Calculated properties

Task: estimate the RPBE//rev-vdW-DF2 result for a TiBr4 adsorbate on Al-terminated Al3Ti(110) bearing 7.1 Br atoms nm⁻² (1.4 nm² cell) (remark: the same calculation in rev-vdW-DF2 missed its lab check on clean surfaces; the surface itself rearranges; the layer has a lower arrangement that the search missed; may include a further rebuilding of the surface).
Answer: chemisorption or physisorption energy (negative if bound) 0.26 eV

Q: What does RPBE-D3//r²SCAN+rVV10 give for NF3 adsorbed on chlorinated rutile TiO2(110) with 2.6 terminal and 2.6 bridging Cl per nm² (coverage 0.87 per nm², intact) (remark: not checked against measurements; depends on the slab's thickness)?
A: The E_slab+ads − E_slab − E_ads,free is -0.15 eV.

Q: What does RPBE-D3//r²SCAN+rVV10 give for acetic acid adsorbed on hydroxylated monoclinic ZrO2(-111), with 2.3 terminal OH, 2.3 bridging OH and 2.3 H2O per nm² (coverage 0.75 per nm², intact) (remark: not checked against measurements; at best metastable, as a reacted form is lower in r2SCAN+rVV10)?
A: The E_slab+ads − E_slab − E_ads,free is -1.11 eV.

Q: What does rev-vdW-DF2 give for CH3N(CH3)CHCH2 adspecies on the Al termination of NiAl(100) (remark: this method missed its lab check)?
A: The chemisorption or physisorption energy (negative if bound) is -2.42 eV and the formation energy referenced to gas-phase CH4, NH3 and H2 is 1.99 eV.

Q: What does r²SCAN+rVV10 give for Cl2 on OH/H-terminated Ge(100)-(2×1), one of each per dimer, with the OH groups all on one side of the dimer row (coverage 0.78 per nm², intact) (remark: not checked against measurements; at best metastable, as a reacted form is lower in r2SCAN+rVV10)?
A: The E_slab+ads − E_slab − E_ads,free is -0.48 eV.

Task: estimate the rev-vdW-DF2//r²SCAN+rVV10 result for InMe3 adsorbed on amorphous Ta2O5 with 4.7 OH per nm² (coverage 0.79 per nm², intact) (remark: not checked against measurements; partly dissociated, with a bond stretched by over 18%; distant slab atoms move, so it may depend on the cell's size; one small patch, and a learned potential made the glass; the surface is metastable, as it has a lower form).
Answer: E_slab+ads − E_slab − E_ads,free -1.09 eV

Task: estimate the rev-vdW-DF2//r²SCAN+rVV10 result for acetylacetone (enol) adsorbed on Si(100)-(2×1), with one Br on each dimer atom (coverage 0.85 per nm², intact) (remark: not checked against measurements).
Answer: E_slab+ads − E_slab − E_ads,free -0.42 eV

Task: estimate the RPBE-D3//r²SCAN+rVV10 result for BCl3 on GaAs(100)-(2×2) terminated by As-S dimers (coverage 0.78 per nm², intact) (remark: not checked against measurements).
Answer: E_slab+ads − E_slab − E_ads,free -0.52 eV

Task: estimate the optB88-vdW//rev-vdW-DF2 result for Ru(tmm)(CO)3 adsorbed on Al/Ru-terminated RuAl(110) (tmm: trimethylenemethane) (remark: the same calculation in rev-vdW-DF2 missed its lab check; a pose with a barely broken bond is lower; some starts fell apart, so it may be short-lived).
Answer: chemisorption or physisorption energy (negative if bound) -2.90 eV and E_form using solid Ru and CH4, H2O and H2 gases as references 7.04 eV

Q: What does rev-vdW-DF2 give for Ir(C2H4)2(acac) adsorbed on Ir(111) precovered with 15.5 Zn per nm² (1.61 nm² cell, acac: acetylacetonate) (remark: this method missed its lab check on clean surfaces)?
A: The chemisorption or physisorption energy (negative if bound) is -0.83 eV.

Task: estimate the optB88-vdW//rev-vdW-DF2 result for HCOOH adsorbed on the Rh(111) surface with 1.9 preadsorbed EtCp ligands per nm² (1.57 nm² cell) (remark: the same calculation in rev-vdW-DF2 missed its lab check on clean surfaces).
Answer: chemisorption or physisorption energy (negative if bound) -0.71 eV

Task: estimate the rev-vdW-DF2 result for F(ads) on Al3Ta(110) (Al termination, C precoverage 9.3 nm⁻²) (1.4 nm² cell) (remark: this method missed its lab check on clean surfaces; the surface itself rearranges; the layer rearranges into a lower form than its reference; the search may have missed a lower arrangement of the layer; may include a further rebuilding of the surface).
Answer: chemisorption or physisorption energy (negative if bound) -6.80 eV and coverage-induced change in adsorption energy from the clean surface (positive if weaker) -1.22 eV

Q: What does rev-vdW-DF2 give for (CH3)3CNH2 adsorbed on Mo(110) already carrying 2.7 CH2CHCH2 adsorbates per square nanometre (1.12 nm² cell) (remark: this method missed its lab check on clean surfaces)?
A: The chemisorption or physisorption energy (negative if bound) is -0.89 eV and the coverage-induced change in adsorption energy from the clean surface (positive if weaker) is 0.45 eV.

Task: estimate the rev-vdW-DF2//r²SCAN+rVV10 result for Ti(OiPr)4 adsorbed on fluorinated rutile SnO2(110), with 4.7 terminal F and 4.7 bridging F per nm² (coverage 0.58 per nm², intact) (remark: not checked against measurements; the gap nearly closes, so it's sensitive to the cell and method; depends on the slab's thickness).
Answer: E_slab+ads − E_slab − E_ads,free -1.31 eV

Q: What does RPBE//rev-vdW-DF2 give for SiI3OCH3 on Si-terminated ZrSi2(021) (cell axes c < a < b) (remark: the same calculation in rev-vdW-DF2 missed its lab check)?
A: The chemisorption or physisorption energy (negative if bound) is 0.24 eV and the formation energy relative to CH4(g), H2O(g), SiH4(g), HI(g) and H2(g) is -0.92 eV.

Task: estimate the HSE06-D3//r²SCAN+rVV10 result for WF6 adsorbed on β-Si3N4(0001) with 6.0 Cl and 6.0 NH per nm² (coverage 0.67 per nm², intact) (remark: not checked against measurements; at best metastable, as a reacted form is lower in r2SCAN+rVV10).
Answer: E_slab+ads − E_slab − E_ads,free -0.29 eV

Task: estimate the r²SCAN+rVV10//rev-vdW-DF2 result for RuF5 adsorbed on Ru/Si-terminated CsCl-type RuSi(110) precovered with 14.4 Si per nm² (0.97 nm² cell) (remark: the same calculation in rev-vdW-DF2 missed its lab check on clean surfaces; an adsorbed state may be short-lived; it may split as it lands).
Answer: chemisorption or physisorption energy (negative if bound) -5.37 eV

Q: What does r²SCAN+rVV10//rev-vdW-DF2 give for AlH2(N(CH3)2) adsorbed on Al/Cu-terminated η2-CuAl(001) (axes b < c < a) (remark: the same calculation in rev-vdW-DF2 missed its lab check)?
A: The chemisorption or physisorption energy (negative if bound) is -2.90 eV and the E_form using solid Al and CH4, NH3 and H2 gases as references is -0.16 eV.

Task: estimate the r²SCAN+rVV10 result for SiH3(NiPr2) on pristine TiN(111) with an outermost Ti layer (coverage 1.08 per nm², intact) (remark: this method missed its lab check; the slab's magnetism is unchecked; the slab's magnetism is probably much exaggerated; at best metastable, as a reacted form is lower in r2SCAN+rVV10).
Answer: E_slab+ads − E_slab − E_ads,free -3.08 eV

Task: estimate the r²SCAN+rVV10//rev-vdW-DF2 result for N2(ads) on Si-terminated t-WSi2(112) with preadsorbed Si (14.5 nm⁻²) (1.24 nm² cell) (remark: the same calculation in rev-vdW-DF2 missed its lab check on clean surfaces; the surface itself rearranges; the layer rearranges into a lower form than its reference; an adsorbed state may be short-lived; the search may have missed a lower arrangement of the layer).
Answer: chemisorption or physisorption energy (negative if bound) -0.35 eV and coverage-induced change in adsorption energy from the clean surface (positive if weaker) -0.22 eV

Task: estimate the r²SCAN+rVV10//rev-vdW-DF2 result for a HI adsorbate on Si-terminated NbSi2(10-12) bearing 7.8 F atoms nm⁻² (1.53 nm² cell) (remark: the same calculation in rev-vdW-DF2 missed its lab check on clean surfaces; the surface itself rearranges; the layer rearranges into a lower form than its reference).
Answer: chemisorption or physisorption energy (negative if bound) -0.59 eV and coverage-induced change in adsorption energy from the clean surface (positive if weaker) -0.20 eV

Q: What does RPBE-D3//r²SCAN+rVV10 give for H2O2 on clean hexagonal La2O3(0001) (coverage 0.83 per nm², intact) (remark: at best metastable, as a reacted form is lower in r2SCAN+rVV10)?
A: The E_slab+ads − E_slab − E_ads,free is -0.62 eV.

Task: estimate the rev-vdW-DF2//r²SCAN+rVV10 result for acetylacetone (enol) adsorbed on bare amorphous Al2O3 (coverage 0.90 per nm², intact) (remark: not checked against measurements; one small patch, and a learned potential made the glass; at best metastable, as a reacted form is lower in r2SCAN+rVV10).
Answer: E_slab+ads − E_slab − E_ads,free -1.88 eV

Q: What does HSE06-D3//r²SCAN+rVV10 give for MeOH adsorbed on AlN(10-10), with one F on each top Al and one H on each top N (coverage 1.08 per nm², intact) (remark: not checked against measurements)?
A: The E_slab+ads − E_slab − E_ads,free is -0.74 eV.